DFT results

LaAs2 (#14) by HSE06 + spin-orbit coupling => undoped Seebeck coefficient with scattering by density of states (300 K) -24 μV/K, undoped Seebeck coefficient with scattering by density of states (600 K) -27 μV/K, undoped Seebeck coefficient with scattering by density of states (900 K) -34 μV/K